First-principles data

Formula  Symmetry  System  Functional  Result
CoSi2  Fm-3m  cleavage through a sheet of Ru on Co sites in the (111) plane, fluorite-type structure, 2.05 Ru per nm² or 1 per 4 primitive cells of the plane, neutral cell, cut between atomic planes 1.53 Å apart, with Si outermost on both sides  r2SCAN  rigid separation energy (at a rigid opening of 2.2 Å) 3.172 J/m²; rigid separation energy (rigidly separated, far apart) 3.352 J/m²
cubic hafnium carbide (HfC)  Fm-3m  mode I cleavage on (110), both surfaces Hf–C terminated, initial interplanar distance 1.64 Å at the cleavage plane  r2SCAN  rigid separation energy (at a rigid opening of 0.15 Å) 0.207 J/m²; rigid separation energy (at a rigid opening of 0.3 Å) 0.717 J/m²; rigid separation energy (at a rigid opening of 0.45 Å) 1.395 J/m²; rigid separation energy (at a rigid opening of 0.6 Å) 2.142 J/m²; rigid separation energy (at a rigid opening of 0.8 Å) 3.141 J/m²; rigid separation energy (at a rigid opening of 1.05 Å) 4.286 J/m²